Computed values

formula	symmetry	method	electron mean free path λ (300 K) [nm]
Nb2PN	P6_3/mmc, hexagonal	phonons alone in PBEsol, at 300 K	1.8
KRh2P2	I4/mmm, tetragonal	phonons alone in PBEsol, at 300 K	12.6
BaMg2GeSi	I4mm, tetragonal	phonons alone in PBEsol, at 300 K	9.7
SrPd2P2	I4/mmm, tetragonal	phonons alone in PBEsol, at 300 K	7.6
TiMoC2	P63/mmc	phonons alone in PBEsol, at 300 K	24.5
IrCuBe2	P4/mmm, tetragonal	phonons alone in PBEsol, at 300 K	17.9
ordered Ba0.5Sr1.5Pt	R3m, rhombohedral	phonons alone in PBEsol, at 300 K	16.4
ThCoIn5	P4/mmm	phonons alone in PBEsol, at 300 K	8.2